Calculated properties

- Mn$_{3}$Ge in P6$_{3}$/mmc: MACE-MPA-0 (machine-learned potential) volume 11.9 Å³ per atom
- ordered GaSe$_{0.5}$S$_{0.5}$ in R3m, R3m ordering, 33% unlike pairs: MACE-MPA-0+D3(BJ) (machine-learned potential) energy relative to the P2/m order 9.761 meV/atom
- Cu$_{2}$NiSn in P4/mmm, -3% [110] uniaxial strain: r²SCAN lowest optical phonon at the zone centre (negative if imaginary) 119.1 cm⁻¹
- LuAsO4 in I41/amd: N12 formation energy -2.38 eV per atom